Within r²SCAN, Cd diffusion by exchange with a vacancy in VN in #187 (on the V sublattice, in a pair with one V vacancy) (remark: a structure wasn't relaxed in its final electronic state) is found to have a Bader charge of Cd (at the transition state) of 0.98 e, a magnetic moment of Cd (at the transition state) of 0.01 μB, a relaxation volume (at the transition state) of 8.9 Å³, a shortest Cd-N distance (at the transition state) of 2.17 Å and a shortest Cd-V distance (at the transition state) of 2.64 Å. Within r²SCAN, Te-site Cl complexed with Te-site P in sphalerite-type CdTe (in the q = 0 charge state) is found to have a Bader charge of Cd (one atom 2.0 Å from the defect's centre) of 0.59 e, a Bader charge of Cd (mean over 2 atoms 3.5 Å from the defect's centre) of 0.61 e, a Bader charge of Cd (mean over 2 atoms 3.6 Å from the defect's centre) of 0.69 e, a Bader charge of Te (mean over 2 atoms 3.8 Å from the defect's centre) of -0.59 e, a Bader charge of Cd (one atom 4.8 Å from the defect's centre) of 0.60 e and a Bader charge of Cd (one atom 4.9 Å from the defect's centre) of 0.69 e.